Simulation summary

hexagonal GaN, substitutional Re on the Ga site (Re$_{\mathrm{Ga}}$), charge +1, spin 1/2, about Cs symmetry, nucleus: Ga with 4 N at 1.93 to 1.98 Å, 3.25 Å from the atom with the most spin, mean of 2 alike by PBEsol on HSE06 geometries -> ⁶⁹Ga quadrupolar coupling constant C$_Q$ 15.2 MHz, Voronoi spin population of the atom 0.001 electrons